Task: estimate the a mean-field microkinetic model on rev-vdW-DF2 (worse than guessing on published processes) result for the thermal ALD cycle MoF5 / purge / H2 / purge for Mo on Mo(110) (doses: 10 Pa for 2 s then 100 Pa for 10 s, with 5 s purges) (remark: this model missed its lab check; no growth of Mo; that may be false, as this functional puts deposition too far uphill).
Answer: net Mo growth per cycle (200 °C) 0.00 atoms/nm²

Q: What does a mean-field microkinetic model on r²SCAN+rVV10//rev-vdW-DF2 (worse than guessing on published processes) give for thermal ALD of Mo3Si on Si-terminated Mo3Si(110) from MoBr4, then SiCl4, then H2 (doses: 10 Pa for 2 s then 100 Pa for 10 s then 100 Pa for 10 s, with 5 s purges) (remark: this model missed its lab check; growth from the precursor alone may be false; self-limited growth)?
A: The net Mo growth per cycle (200 °C) is 0.36 atoms/nm² and the net Si growth per cycle (200 °C) is 0.14 atoms/nm².